When ZnLi2SiO4 (Pc) is calculated with DFT-r2SCAN, the calculated density is 3.49 g/cc, the E_compound − E_competing phases is -39 meV atom⁻¹ and the cohesion energy is 5.08 eV per atom. We ran r2SCAN+rVV10 on V2PbO5 (Pmmn) and found that its calculated density is 6.29 g/cc, its E_compound − E_competing phases is 12 meV atom⁻¹ and its cohesion energy is 5.78 eV per atom.